{"compound": "aqueous conversion of [Zr(C2H4NO2)(OH)(H2O)4]²⁺ (pentagonal bipyramidal, singlet, ligand bound by 1 O on N and 1 carbonyl O, protonated at amide N) to [Zr(C2H4NO2)(OH)(H2O)5]²⁺ (dodecahedral, singlet, ligand bound by 1 O on N and 1 carbonyl O, protonated at amide N)", "system": "balanced by liquid water; ligand, in any protonation state: acetohydroxamate", "method": "ωB97M-V/SMD//B3LYP-D4 with no outer waters", "remark": "not checked against measurements", "standard Gibbs energy change at 25 °C [kJ mol⁻¹]": 18.8}
{"compound": "(111)-oriented TiN with one NH on every N site of the next growth layer", "system": "Br atom (bonded to Hf; accepting an H bond from N; one of 4 alike) of intact adsorbed HfBr4, coverage 1.08 per nm²", "method": "r²SCAN ΔSCF on r²SCAN+rVV10 geometries", "remark": "not checked against measurements; an idealized termination", "BE(Br 3d5/2) + Φ(adsorbate-free surface) − BE(Br 3d5/2, Br bonded to Hf in HfBr4 gas) [eV]": -5.53, "Br 3d5/2 BE shift, initial-state part (adsorbate-free surface WF added, reference: Br bonded to Hf in gas-phase HfBr4) [eV]": -3.82, "electronic relaxation part of the work-function-corrected bromine 3d5/2 XPS shift vs. Br attached to Hf in HfBr4 vapour (Φ of the adsorbate-free surface added) [eV]": -1.71}